First-principles data

compound; method; atomic volume at 300 K with phonon contributions (r2SCAN+U) [Å3/atom]
monoclinic Gd2MoO6; r2SCAN+U, at 300 K with vibrations; 13.37